Within r2SCAN+rVV10, a surface O atom (bonded to 2 Ti, and to Zr of the adsorbate; level with the adsorbate-free surface's top heavy atom; one of 2 alike) beside intact adsorbed ZrCl4 on clean anatase TiO₂(101) surface (adsorbed at an areal density of 0.86/nm²) is found to have a min. O-Ti bond distance of 1.92 Å, a longest O–Ti bond length of 2.01 Å and a distance from surface O to the bonded Zr atom of the adsorbate of 2.09 Å.